Calculated properties

Crystal & Symmetry & Case & Method & Remark & Result \\
\hline
Be2Zn4S2Te3Se & C2 & - & DFT-PBEsol & - & average electron effective mass 0.17 mₑ \\
Hf3Pd & P4/mmm & - & DFT-r2SCAN & without LO-TO splitting & maximum zone-center phonon frequency (no LO-TO splitting) 156 1/cm \\
monoclinic Ga$_{2}$Al$_{2}$As$_{3}$Sb & No. 5 & -1% biaxial strain in the (001) plane & PET-OMAD-S+D3(BJ) (machine-learned potential) & without LO-TO splitting & maximum zone-center phonon frequency (no LO-TO splitting) 365 1/cm \\
RbK3Na2P2 & P3m1 & on the lattice of RbK3Na2As2 & DFT-HSE06 & - & calculated VBM–CBM gap 0.76 eV \\
cubic BaSrCaFeSe$_{6}$ & No. 216 & - & DFT (LDA) & doubtful: it includes the strain energy of another functional's geometry & ΔE$_{f}$ -1.02 eV atom⁻¹ \\
rhombohedral Bi$_{2}$N & No. 166 & - & HISS & - & calculated VBM–CBM gap 0.00 eV \\
MgTi3C & Pm-3m & - & DFT-PBEsol & - & bulk modulus 141 GPa \\
trigonal LaY$_{2}$NC$_{2}$ & No. 164 & - & r²SCAN+SOC & - & V/N 17.1 Å3/atom \\
cubic Na$_{3}$Li$_{5}$Te$_{4}$ & No. 215 & - & PET-OMat-S (machine-learned potential) & - & ΔE$_{f}$ -0.97 eV atom⁻¹ \\
Ba3SrZn2Bi2Sb2 & Pm & - & DFT-r2SCAN & - & mean first-shell distance ⟨R⟩ for the Bi site 2.691 Å \\
hexagonal LaPdSi & No. 187 & +2.4% uniaxial strain along [1-100], other dimensions held & LAK & - & DOS within ~0.2 eV of E$_{F}$ 0.701 states/eV per atom; Fermi velocity averaged over the Fermi surface 4.137 10⁵ m/s; strain-induced change in total energy 5.564 meV per atom; uniaxial stress (tension positive) 3.173 GPa \\
hexagonal MoRu$_{2}$ & No. 187 & - & DFT-PBEsol & - & lattice constant a 2.722 Å; lattice constant c 13.06 Å; density 11.81 g/cm^3; average distance from each atom to its closest neighbor 2.672 Å \\
Ag2CaSnCl6 & R3 & - & DD-RSH-CAM & - & calculated VBM–CBM gap 5.56 eV \\
tetragonal CsMg$_{4}$Bi$_{3}$ & No. 123 & - & PBEsol+D3(BJ) & - & V/N 30.8 Å3/atom \\
tetragonal VNi$_{6}$Bi & No. 123 & -1% biaxial strain in the (001) plane & HISS & - & calculated VBM–CBM gap 0.00 eV \\
SnSi9 & Imm2 & - & DFT-PBEsol & - & aggregate shear-wave velocity V$_{S}$ 4.346 km s⁻¹; Debye temperature from elastic constants 518.0 K \\